Simulation summary

Formula  Case  Theory  Remark  Result
SiO2 α-quartz (0001) surface with 9.7 geminal SiOH per square nanometre after addition of 5.6 HF per square nanometre  one impact of a neutral 25 eV Ar atom, perpendicular incidence, aimed 0.1 Å off the highest Si atom, path 0.63 Å from O (3.1 Å above the top) and 0.63 Å from H (2.6 Å above the top), substrate at 0 K  DFT-r2SCAN  not checked against measurements; a longer run might end differently; one trajectory, not a mean  E_final − E_initial (relaxed slab + outgoing species at rest vs. untouched slab + free projectile) 2.05 eV
fluorinated (-111)-oriented surface of monoclinic-phase HfO2 with fluorine at 18.3 atoms per square nanometre  one impact of a neutral 25 eV He atom, incident along the surface normal, on a trajectory passing 1.14 Å from the F atom 1.0 Å above the top and 1.30 Å from the Hf atom 0.5 Å below the top, substrate at 0 K  r2SCAN+rVV10 on r2SCAN geometries  not checked against measurements; the slab is thin for this impact; one trajectory, not a mean  ΔE_lasting = E(relaxed slab with He) + E(whatever left it, at rest) − E(untouched slab) − E(free He) 1.76 eV
Si3N4(0001) (β phase, NH2 coverage: 6.0 nm⁻², NH coverage: 6.0 nm⁻²)  one impact of a neutral 50 eV Ar atom, incident along the normal, aimed at a point 0.1 Å from the highest Si atom, on a line that passes 0.52 Å from H 0.9 Å above the top and 0.98 Å from N at the top, slab at 0 K  RPBE on r2SCAN geometries  not checked against measurements; a longer run might end differently; one trajectory, not a mean  E_final − E_initial (relaxed slab + outgoing species at rest vs. untouched slab + free projectile) 4.93 eV
Si(100)-(2×1):Cl with one Cl per dimer Si atom  one impact of a neutral 25 eV Ne atom, θ = 0°, impact point 0.1 Å from the uppermost Si atom, impact parameter 0.75 Å to an Cl at +1.9 Å and 0.10 Å to an Si at 0 Å relative to the top, T_s = 0 K  RPBE on r2SCAN geometries  not checked against measurements; one trajectory, not a mean  E_final − E_initial (relaxed slab + outgoing species at rest vs. untouched slab + free projectile) 7.21 eV